Computed values

At the CCSD(T)//ωB97X-D3(BJ) level, the gas-phase dissociative electron attachment e⁻ + OsMe4 → OsMe3 + CH3⁻ (remark: not checked against measurements) shows an E_th (thermochemical, 0 K) of 2.92 eV. According to ωB97M-V//ωB97X-D3(BJ), the gas-phase dissociative electron attachment e⁻ + MoCl5(NH2) → MoCl5⁻ + NH2 (remark: not checked against measurements; far from the other functionals) has an E_th (thermochemical, 0 K) of -3.16 eV. According to CCSD(T)//ωB97X-D3(BJ), the gas-phase ion-pair dissociation e⁻ + TiFCl → TiCl⁺ + F⁻ + e⁻ (remark: not checked against measurements) has an E_th (thermochemical, 0 K) of 10.21 eV. At the ωB97M-V//ωB97X-D3(BJ) level, dissociative electron ionisation of an isolated MoHF4 molecule into MoF4⁺, atomic hydrogen and 2 outgoing electrons (remark: not checked against measurements) shows an E_th (thermochemical, 0 K) of 11.30 eV.